DFT results

## Nb5S4 [I4/m]
GGA-PBEsol results
electronic DOS in a window of about ±0.2 eV centered on the Fermi energy: 0.514 states/eV per atom
VRH shear modulus G: 70.89 GPa
E_Hill: 183.4 GPa
elastic modulus C11: 217.1 GPa
elastic modulus C12: 134.3 GPa
elastic modulus C13: 90.96 GPa

## Mo1 N4 Ta3 (110) [P2/m, monoclinic], 7.5 Å film
GGA-PBEsol results
electronic DOS in a window of about ±0.2 eV centered on the Fermi energy: 0.493 states/eV per atom

## Fe5 Si1 (11-20) [P-3m1, trigonal], 5.9 Å film
HSE results
electronic DOS in a window of about ±0.2 eV centered on the Fermi energy: 0.321 states/eV per atom
spin polarization near EF: -8.83 %
maximum site-projected spin moment: 3.028 Bohr magnetons

## Mn2 Pu1 Si2 (100) [I4/mmm, tetragonal], 7.6 Å film
r²SCAN results
electronic DOS in a window of about ±0.2 eV centered on the Fermi energy: 0.851 states/eV per atom
spin polarization near EF: 40.40 %
maximum site-projected spin moment: 5.162 Bohr magnetons

## Ge2 Mo1 W1 (11-20) [P-6m2, hexagonal], 9.5 Å film
optB88-vdW results
electronic DOS in a window of about ±0.2 eV centered on the Fermi energy: 0.515 states/eV per atom

## Mo1 Ni2, slab model of the (001) surface, about 11 Å thick, with Co for the outermost Ni
LDA results
electronic DOS in a window of about ±0.2 eV centered on the Fermi energy: 1.318 states/eV per atom
spin polarization near EF: -17.97 %
maximum site-projected spin moment: 0.652 Bohr magnetons

## C1 Nb1 Sn1 V1 (11-20) [P-6m2, hexagonal], 7.9 Å film
r2SCAN+D3(BJ)-ATM results
electronic DOS in a window of about ±0.2 eV centered on the Fermi energy: 0.708 states/eV per atom

## Sr1 Zn3 (100) [Pmmn, orthorhombic], 6.4 Å film
HISS results
electronic DOS in a window of about ±0.2 eV centered on the Fermi energy: 0.423 states/eV per atom

## Au2 In2 Ni3 (0001) [R-3m, rhombohedral], 13.3 Å film
GGA-PBEsol results
electronic DOS in a window of about ±0.2 eV centered on the Fermi energy: 0.542 states/eV per atom

## Al2 Ga1 V5, slab model of the (100) surface, about 9 Å thick ({110} on the underlying tetragonal axes), with Mg for the outermost Al
GGA-PBEsol results
electronic DOS in a window of about ±0.2 eV centered on the Fermi energy: 0.917 states/eV per atom

## Ag2 Al1 La8 (110) [C2/m, monoclinic], 9.8 Å film
r²SCAN results
electronic DOS in a window of about ±0.2 eV centered on the Fermi energy: 1.236 states/eV per atom

## As2 Bi2 Hf3 Zr1 (11-20) [P3m1, trigonal], 3.9 Å film
r²SCAN results
electronic DOS in a window of about ±0.2 eV centered on the Fermi energy: 0.567 states/eV per atom

## Co1 Ge2 Ru1 Sr1 [I-4m2, tetragonal]
HSE results
electronic DOS in a window of about ±0.2 eV centered on the Fermi energy: 0.349 states/eV per atom

## Mg1 S3 Y2 [P-3m1, trigonal]
r²SCAN results
remark: doubtful
electronic DOS in a window of about ±0.2 eV centered on the Fermi energy: 0.243 states/eV per atom

## SbNbSe4 [C2/m], sheet, 1 layer
LDA results
remark: doubtful: the cells may differ in a second way, such as a distortion that only some of them made, so their differences needn't come from the stated change
electronic DOS in a window of about ±0.2 eV centered on the Fermi energy: 0.207 states/eV per atom

## B2 RhGa (110) [Pm-3m, cubic], 10.6 Å film
r²SCAN results
electronic DOS in a window of about ±0.2 eV centered on the Fermi energy: 0.357 states/eV per atom

## Ag3 Mg2 O6 Pt1, slab model of the (010) surface, about 14 Å thick ({11-20} on the underlying hexagonal axes)
HISS results
electronic DOS in a window of about ±0.2 eV centered on the Fermi energy: 0.358 states/eV per atom

## TaRh [P4/mmm], (101) surface, 4.6 Å film
LDA results
electronic DOS in a window of about ±0.2 eV centered on the Fermi energy: 1.251 states/eV per atom

## La3 Ni1 Si3 (010) [Imm2, orthorhombic], 8.7 Å film
LDA results
electronic DOS in a window of about ±0.2 eV centered on the Fermi energy: 1.014 states/eV per atom

## Al2 Ga2 La1 Y1 (11-20) [P-3m1, trigonal], 8.6 Å film
r2SCAN+SOC results
electronic DOS in a window of about ±0.2 eV centered on the Fermi energy: 0.520 states/eV per atom

## Ag1 Ga1 Zn2 (11-20) [R3m, rhombohedral], 4.4 Å film
HSE results
electronic DOS in a window of about ±0.2 eV centered on the Fermi energy: 0.300 states/eV per atom

## Cr2 Mn3 V1 (101) [P4/mmm, tetragonal], 8.0 Å film
GGA-PBEsol results
electronic DOS in a window of about ±0.2 eV centered on the Fermi energy: 1.110 states/eV per atom

## Fe1 Nb2 S6 [C2/m, monoclinic]
HSE results
remark: doubtful: the cells may be in different spin or electronic states, so their differences needn't come from the stated change
electronic DOS in a window of about ±0.2 eV centered on the Fermi energy: 0.119 states/eV per atom
spin polarization near EF: -30.75 %

## C1 Sb1 Ti2 [P6₃/mmc, hexagonal]
LDA results
electronic DOS in a window of about ±0.2 eV centered on the Fermi energy: 0.697 states/eV per atom